cubic ordered Cd0.25Zn0.75Te in P-43m, No. 215 / DFT-HSE06 / computed least direct gap: 2.04 eV / computed band gap with spin-orbit coupling: 1.74 eV / computed least direct gap with spin-orbit coupling: 1.74 eV